Computed values

1. WSi2 (tungsten silicide) in I4/mmm, off-center C on W's site: DFT-r2SCAN relaxation volume in a 225-site supercell 0.9 Å3, d_min(defect–Si) 1.78 Å, off-centre displacement of the C defect atom from its site 1.17 Å, net atomic charge of the C defect atom from Bader analysis -2.99 e
2. SiI3CH3* dissociation to CH3* + SiI3* on Mo5Si3(110)-Si: optB88-vdW//rev-vdW-DF2 (remark: the same calculation in rev-vdW-DF2 missed its lab check; only an estimate, as no saddle converged) forward activation barrier from the adsorbed reactant 0.49 eV, apparent activation energy relative to the gas-phase reactant -0.43 eV
3. quartz (silicon(IV) oxide) in P3_221, Zr_Si-Zr_Si pair, charge -1, spin 1/2, about C1 symmetry, nucleus: Zr with 4 O at 1.93 to 1.97 Å, part of the defect, 3.06 Å from the atom with the most spin: PBEsol on HSE06 geometries (remark: hardly checked against measurements for such a metal; a lower, rearranged state exists; much of the isotropic part may be the PAW potential's error; the isotropic part is numerically unsure by about 3 MHz; the orbital term is left out, and may be large; the isotropic part lacks core polarization) isotropic hyperfine parameter a for zirconium-91 -98.6 MHz
4. Ti2N in P42/mnm, Ar trapped at a vacancy of N, Ar next to 6 Ti, including the vacancy's formation, Ar taken from Ar gas, removed N referred to the pure element: DFT-r2SCAN (remark: not checked against measurements) E_sol (no ZPE) 11.47 eV, E_sol (with ZPE) 11.52 eV
5. thermal ALD of CuAl on Al/Cu-terminated η2-CuAl(001) (axes b < c < a) from Cu(acac)2, then Al(CH3)2Cl, then H2, doses: 10 Pa for 2 s then 100 Pa for 10 s then 100 Pa for 10 s, with 5 s purges, acac: acetylacetonate: a mean-field microkinetic model on rev-vdW-DF2 (worse than guessing on published processes) (remark: this model missed its lab check; growth from the precursor alone may be false; the precursor already loosens a ligand as it lands; the model has no sink for the precursor's carbon, so any that stays limits growth; saturation is unsure, as dense layers rebuild the surface; no growth of CuAl, with solid Al2O3 favoured; that may be false, as this functional puts deposition too far uphill) net GPC (Al, 100 °C) -0.0077 atoms/nm², net GPC (Cu, 100 °C) 0.00 atoms/nm², net GPC (Al, 200 °C) 0.00 atoms/nm², net GPC (Cu, 200 °C) 0.0067 atoms/nm², net GPC (Al, 400 °C) 0.019 atoms/nm², net GPC (Cu, 400 °C) 0.021 atoms/nm²
6. intermediate minimum along the Si-N bond cleavage of Si(OH)3-NHSi(CH3)3 (a model cluster of SiCN) by HF with H3O⁺ in aqueous solution, 3 further explicit waters, etchant at 1 mol/L, its parts already together, associative path; at this point: adduct: ωB97M-V/SMD//B3LYP-D4 Wiberg bond order between the central Si and the leaving N 0.44, IAO-derived charge of the silicon center 1.90 e, leaving N atom charge (IAO) -0.92 e, bond order (Wiberg) of the new Si–F linkage 0.51
7. the second intermediate in the aqueous cleavage of the Si-P bond of SiF3-PH2 (a cluster model of phosphorus-doped silicon) by water, 3 further explicit waters, in pure water, associative path; at this point: adduct: B3LYP-D4/C-PCM length of the Si–P bond to the leaving group 2.265 Å, Si–O bond distance (new bond) 1.693 Å, bond angle between the newly attached and departing groups 119 deg
8. Si(100)-(2×1)-H phase with all dimers doubly occupied as H–Si–Si–H, band of the bend of CH bonded to two C and Hf (mixed with the C-C stretch of CH bonded to two C and Hf; the 4th highest in wavenumber of 6 such; 2 modes per cell) at the reacting site after the step Si-H* + Hf(MeCp)2Me(OMe) → Si-Hf(MeCp)2(OMe)* + CH4, cell covering 1.2 square nanometres: DFT-PBEsol (remark: not checked against measurements; the product may have lower forms; rough, from few k-points) integrated IR absorption intensity per cell, summed over both in-plane polarisations 17 km/mol
9. reaction Rh(C2H4)2(acac)* → Rh(C2H4)(acac)* + C2H4* on Rh(100), acac: acetylacetonate: harmonic transition-state theory on r²SCAN+rVV10//rev-vdW-DF2 (remark: the same calculation in rev-vdW-DF2 missed its lab check on barriers; DFT didn't follow the whole path) log10(k_f/s⁻¹) at 200 °C 11.4, log10(k_f/s⁻¹) at 300 °C 11.7, log10(k_f/s⁻¹) at 400 °C 11.9, log10 of the site-normalized backward rate constant in s⁻¹ at unit coverages, 300 °C 2.0, log10 of the reactive sticking coefficient at 300 °C 0.0
10. amorphous Ga-Zn oxide (Ga:Zn = 1:5), O atom (bonded to 4 Zn; 3.32 Å from the defect) at an O vacancy holding one H (charge -1; as H on metal; the missing O was bonded to 5 Zn; nearest metals Zn at 2.0 Å, Zn at 2.0 Å, Zn at 2.2 Å, Zn at 2.4 Å and Zn at 2.5 Å): LAK on r²SCAN geometries (remark: such values missed their lab check; a learned potential made the glass; it may ionize in a larger cell; metals trap two of the electrons, and in HSE06 such forms are almost never as stable as charge +1) oxygen-17 quadrupolar coupling C_Q 3.22 MHz
11. rhombohedral perovskite lanthanum aluminum oxide, V_La defect, total magnetic moment 3 μB for q = 0 and 2 μB for q = -1: HISS (remark: the spin is unsure; such values missed their lab check) vertical emission energy for radiative capture of an electron by the defect in charge state 0 3.61 eV, vertical hole photoionization energy of the defect in charge state 0 2.54 eV
12. cleavage of the Zr–O bond by H2SO4 in water for the Zr(OH)3-OZr(OH)3 cluster model of ZrO2, with 3 extra explicit solvent waters and 1 molar etchant (already assembled), an alternative to the lowest-lying pathway found, new ligand first attaches to the metal center: ωB97M-V/C-PCM//B3LYP-D4 (remark: this method missed its lab check; the metal has fewer neighbors than in many solids, so may react far more easily than its film; the metal may hold too few waters; ωB97M-V's barriers on metals are below measured ones; forms with a further bridge, which can be much lower, were left out) overall free-energy barrier ΔG‡ (25 °C, largest climb from the reactants or any earlier minimum) 68.4 kJ mol⁻¹